Computed values

1. ZnO (space group P6_3mc) doped with 5.9×10²⁰ cm⁻³ of Si replacing 1.39% of the Zn atoms, neutral dopants arranged periodically, fixed undoped r2SCAN cell, without spin-orbit interaction: TASK on r²SCAN geometries (remark: not checked against measurements) EF − EC 1.149 eV
2. SnO2 (P42/mnm) with F on 2.08% of the O sites (1.1×10²¹ cm⁻³), periodic array of neutral dopants, at the undoped r2SCAN lattice, no spin-orbit coupling: TASK on r²SCAN geometries (remark: not checked against measurements) Fermi level position above the CBM (pristine host, same electron density, compensating jellium) 1.215 eV